First-principles data

At the transition-state theory on HSE06-D3(BJ)//r2SCAN+rVV10 level, the etch step (*Si)3Si• + PF5(g) → (*Si)3SiF + PF4(g) (the dangling bond taking F from PF5) on Si(111), with one F on each top Si atom (1.15 nm² cell) (remark: this method missed its lab check on barriers; a structure isn't fully relaxed; semilocal DFT tends to lower or remove radicals' barriers) shows a log10 of the pseudo-first-order rate constant in s⁻¹ per free site, from the gas at 1 Torr and 25 °C of -13.0, a log10 of the pseudo-first-order rate constant in s⁻¹ per free site, from the gas at 1 Torr and 250 °C of -6.8 and a log10 of the pseudo-first-order rate constant in s⁻¹ per free site, from the gas at 1 Torr and 600 °C of -3.3.
At the r2SCAN level, Sb substituting for Si at the tetragonal MoSi2(110)/N-terminated TiN(111) coincidence interface (substitutional at the Si site under greatest compression, 0.71 nm² per solute, 4:9 supercell matching, rotation 0.1°, in-plane strain in TiN of 0.9% and 0.6%) (remark: not checked against measurements; an idealized interface, with no sites tried inside the TiN) shows an E_seg relative to a substitutional site in bulk MoSi2 (negative if bound) of 1.14 eV.
According to HSE06-D3(BJ)//r2SCAN+rVV10, the etch step (*Si)GeF3 + *Ge-F → *Si + *Ge + GeF4(g) (GeF4 leaving, with a neighbour's F; once the site has reacted with 2 F2) on Si0.5Ge0.5(100)-(2×1), with one F on each dimer atom (at the Ge that starts bonded to F at 1.70, F at 1.76, F at 1.76, F at 2.27 and Si at 2.37 Å, whose 2.37 Å bond breaks, 1.22 nm² cell) (remark: r2SCAN+rVV10 missed its lab check on barriers; a higher saddle may lie on the way; may include the relief of strain in an etched pit; one random arrangement of the alloy; the saddle covers only a later part of the step; the saddle covers only part of the step) has a reverse barrier from the adsorbed products of 0.57 eV.
At the ωB97M-V/SMD//B3LYP-D4 level, the aqueous GeH2(SiH3)-SiH3 + F⁻ reaction (Ge–Si cleavage, SiGe cluster model) (6 more waters included explicitly, 1 mol dm⁻³ etchant, proceeds directly with no adduct) (remark: this method missed its lab check) shows a Gibbs free energy of the reactant complex relative to the separated reactants at 25 °C of 18.6 kJ mol⁻¹, a Gibbs energy of I1 relative to the free reactants, bond broken and a new group on the center, at 25 °C of 158.6 kJ mol⁻¹, a ΔG(separated reactants → Int2) at 25 °C, with the bond cleaved and a new substituent on the central atom of 153.1 kJ mol⁻¹, a Gibbs free energy of TS3 (H transfer) relative to the separated reactants at 25 °C of 158.8 kJ mol⁻¹ and a ΔG of the product complex vs. separated reactants (25 °C) of 40.5 kJ mol⁻¹.
According to RPBE, Cl substituting for Si at the coincidence interface of tetragonal MoSi2(110) with Ru(0001) (one solute atom per 1.24 nm², matched at 7:19 surface cells, rotated by 4.2°, Ru strained by 1.6% and 1.3%) (remark: the same calculation in r2SCAN missed its lab check; an idealized interface, with no sites tried inside the Ru; the conductor would break within itself first) has a Rice-Wang strengthening energy per solute atom (positive = strengthening, negative = embrittling), solute remaining on the MoSi2 surface of -3.34 eV.
At the HSE06 level, Ru on Zr's site in monoclinic ZrO2 [P21/c] (charge -3, spin 1/2, about C1 symmetry, nucleus: Zr with 7 O at 2.01 to 2.30 Å and 1 Ru at 2.79 Å, 2.79 Å from the atom with the most spin) (remark: not checked against measurements; this charge is never the stable one) shows a CQ(⁹¹Zr) of -19.0 MHz and an EFG asymmetry (Vxx − Vyy)/Vzz of 0.69.
According to HSE06, magnesium replacing aluminum adjacent to yttrium replacing aluminum (Mg(Al)–Y(Al)) in alpha-Al2O3 (charge 0, spin 1/2, about C1 symmetry, nucleus: Al with 6 O at 1.80 to 1.99 Å, 1.97 Å from the atom with the most spin) (remark: the isotropic part lacks core polarization) has a smallest-magnitude principal component of A(²⁷Al) of -14.7 MHz, a principal ²⁷Al hyperfine coupling of second-largest magnitude of -15.6 MHz and a largest-magnitude principal value of the ²⁷Al hyperfine tensor of -16.8 MHz.
According to r2SCAN, the recoil ejection of Cl from the surface of initially bare cubic TaN(100), then modified (added Cl: 1.3 per nm²) (chlorine at the very top of the slab, attached through 1 Cl–Ta bond, recoiling perpendicularly outward, 0 K, 0.77 nm² cell) has a chlorine–tantalum bond length to the surface before the kick of 2.42 angstrom, a Bader effective charge of the struck chlorine atom before momentum transfer of -0.68 e and a pre-recoil average Bader net charge of the tantalum atoms bonded to it of 2.10 e.
At the rev-vdW-DF2 on r2SCAN+rVV10 geometries level, the reaction Si-N + HBr → Si-Br + H-N of one molecule with one Si-N bond in glassy Si4O5N2 (lowest of all such bonds tested) (remark: barely checked against measurements; a learned potential made the glass; probably about 0.2 eV too low, to judge by coupled cluster on molecules; the attacked bond doesn't fully break) shows a transition-state energy relative to the gas-phase molecule and pristine glass of -0.17 eV.
At the r2SCAN level, an O atom (bonded to 4 In; 3.33 Å from the defect) at an O vacancy holding two H (charge +2; as one H on metal and a hydroxyl; the missing O was bonded to 1 In and 2 Ga; nearest metals Ga at 2.0 Å, Ga at 2.1 Å, In at 2.4 Å, In at 3.0 Å and Ga at 3.7 Å) in amorphous In-Ga-O with In:Ga = 2:1 (remark: not checked against measurements; a learned potential made the glass; without the cell's charged background, about 0.2 eV higher per unit of positive charge; with the core hole its sign may differ) shows an initial-state O 1s binding energy relative to the average for oxygen in the defect-free film of 0.38 eV and an initial-state O 1s core-level shift (CLS) from the same atom's binding energy in the pristine structure of 0.01 eV.
At the HSE06 level, hafnium replacing silicon adjacent to zirconium replacing silicon (Hf(Si)–Zr(Si)) in α-quartz O2Si (charge +1, spin 1/2, about C1 symmetry, nucleus: O with 1 Hf at 2.08 Å and 1 Zr at 2.19 Å, with the most spin) shows a p contribution to the site's PAW-sphere spin magnetisation of 0.697 electrons.
According to harmonic transition-state theory on optB88-vdW//rev-vdW-DF2, SiH2Cl2(ads) → SiHCl2(ads) + H(ads) on Si-terminated NiSi2(111), PF3-precovered at 1.7 nm⁻² (periodic surface cell of 1.15 square nanometres) (remark: the same calculation in rev-vdW-DF2 missed its lab check on clean surfaces' barriers) has a common logarithm of the reaction probability per surface collision from the gas phase at 300 °C, layer blocking not included of -3.1.
According to r2SCAN, an O atom (bonded to 1 In and 2 Ga; 3.36 Å from the defect) at an O vacancy (charge +2; the missing O was bonded to 2 Ga and 1 Zn; nearest metals Ga at 1.9 Å, Zn at 2.1 Å, Ga at 2.6 Å, Ga at 3.4 Å and Ga at 3.4 Å) in amorphous multicomponent oxide with In, Ga and Zn cations in a mole ratio of 1:4:1 (remark: not checked against measurements; a learned potential made the glass; includes a lasting rearrangement of the glass; without the cell's charged background, about 0.2 eV higher per unit of positive charge; with the core hole its sign may differ) has an initial-state O 1s binding energy relative to the average for oxygen in the defect-free film of -0.10 eV and an initial-state O 1s core-level shift (CLS) from the same atom's binding energy in the pristine structure of -0.22 eV.
According to ωB97M-V/C-PCM//B3LYP-D4, the aqueous SiH(GeH3)2-OH + F⁻ reaction (Si–O cleavage, SiGe cluster model) (1 M etchant, 3 more waters treated explicitly, associative channel, distinct from the lowest-lying path found) (remark: this method missed its lab check; rough, as a constrained structure stands in for a saddle) has a Gibbs energy of activation at 25 °C taken as the largest increase from the reactants or any preceding minimum of 94.2 kJ mol⁻¹.
At the LAK on r2SCAN geometries level, an O atom (bonded to 1 In and 3 Ga at 1.90 to 2.56 Å) in amorphous In-Ga-Zn oxide (In:Ga:Zn = 2:3:1) (defect-free, quenched sample 5) (remark: such values missed their lab check; a learned potential made the glass; the sign means little, as η is near 1) shows a ¹⁷O quadrupolar coupling constant C_Q of 1.86 MHz.
At the optB88-vdW on rev-vdW-DF2 geometries level, an ordered monolayer of the carboxylic acid C7H6O2 (R-COOH → RCOO* + ½ H2, R = phenyl) on clean Nb(110) single-crystal surface (4.34 molecules per square nanometre, with 2 in the computational cell) (remark: not checked against measurements; noisy by about 0.05 eV) shows a surface work function prior to functionalisation of 4.70 eV.